- PtAgO2 in C2/m, (110) surface, 8.8 Å film: HSE06 computed band gap 0.58 eV
- ZrCd3 in Pm-3m: TM computed band gap 0.00 eV